According to transition-state theory on rev-vdW-DF2//r2SCAN+rVV10, the ligand transfer F* + AlCl3 → Cl* + AlFCl2, which hands Cl to a top Si atom (originally bonded to 3 O and 1 F) on F-covered α-cristobalite SiO$_{2}$(101), 4.9 F per nm² (1.63 nm² cell) (remark: r2SCAN+rVV10 missed its lab check on barriers; a higher saddle may lie on the way; the products lie above the transition state) has a log10 r (r in s⁻¹ per free site) from the gas phase at 1 Torr, 150 °C of -3.3, a log10 r (r in s⁻¹ per free site) from the gas phase at 1 Torr, 250 °C of -2.6, a log10 r (r in s⁻¹ per free site) from the gas phase at 1 Torr, 350 °C of -2.0, a lg(k/s⁻¹) at 150 °C, reactant already adsorbed of 2.4, a lg(k/s⁻¹) at 250 °C, reactant already adsorbed of 4.3 and a lg(k/s⁻¹) at 350 °C, reactant already adsorbed of 5.5.
At the transition-state theory on RPBE//r2SCAN+rVV10 level, the reaction SiH4(g) + H* → SiH3* + H2(g) (exchange with a surface group; the molecule's Si atom gives one of its own H atoms to the leaving group, and takes the surface's) at a surface Si atom on H-passivated Si(001)-(2×1) with −1.5% biaxial in-plane strain (2.29 nm² cell) (remark: not checked against measurements) shows a log10 r (r in s⁻¹ per free site), from the gas phase at 1 Torr and 400 °C of -12.4, a log10 r (r in s⁻¹ per free site), from the gas phase at 1 Torr and 600 °C of -8.2, a log10 r (r in s⁻¹ per free site), from the gas phase at 1 Torr and 800 °C of -5.5 and a log10 r (r in s⁻¹ per free site), from the gas phase at 1 Torr and 1000 °C of -3.7.